Task: estimate the PBEsol on HSE06 geometries result for indium on the phosphorus site in ZB InP (charge -1, spin 1/2, about Cs symmetry, nucleus: In with 4 P at 2.55 to 2.56 Å, 6.51 Å from the atom with the most spin, mean of 2 alike) (remark: the isotropic part lacks core polarization).
Answer: indium-115 isotropic HFC constant 76.9 MHz and anisotropic ¹¹⁵In hyperfine interaction constant b (A∥ = a + 2b) 6.83 MHz

Q: What does HSE06 give for a defect pair of a substitutional molybdenum impurity at the indium site and a fluorine interstitial in bixbyite In$_2$O$_3$ (charge 0, spin 1, on the In site with 6 O at a mean 2.19 Å, about C1 symmetry, nucleus: In with 6 O at 2.13 to 2.23 Å, 3.4 Å from the atom with the most spin) (remark: the isotropic part lacks core polarization)?
A: The indium-115 isotropic HFC constant is 92.4 MHz and the anisotropic ¹¹⁵In hyperfine interaction constant b (A∥ = a + 2b) is 1.74 MHz.

Task: estimate the HSE06 result for a defect pair of a substitutional lithium impurity at the zinc site and a substitutional magnesium impurity at the zinc site in Ga1 In1 O4 Zn1 [P2/m] (Ga and Zn ordered in rows, charge +1, spin 1, about Cs symmetry, nucleus: In with 6 O at 2.15 to 2.26 Å, 3.1 Å from the atom with the most spin, mean of 2 alike) (remark: the isotropic part lacks core polarization).
Answer: indium-115 isotropic HFC constant -14.2 MHz and anisotropic ¹¹⁵In hyperfine interaction constant b (A∥ = a + 2b) -0.38 MHz